Simulation summary

rev-vdW-DF2 on r²SCAN+rVV10 geometries run on H-free amorphous silicon oxycarbide with 9 at.% C (Si42C10O64 model), one CH4 molecule, passing through a ring of 10 Si, 1 C and 9 O at one periodic cell's bottleneck, centred 2.34 Å from the nearest atom of the undisturbed structure, closest contact 2.04 Å between H of the gas and O of the glass (remark: not checked against measurements; the glass is a bond-switching model) finished: ETS − E_gas for permeation (TS: highest point of the easiest path through the glass, gas: free-gas reference state) = 1.36 eV, percolation barrier for diffusion through the glass, measured from the deepest site = 1.73 eV
ωB97M-V without VV10//ωB97X-D3(BJ) run on gaseous Ta(tBu)F4, name: (tert-butyl)tetrafluorotantalum finished: net dipole moment = 2.78 D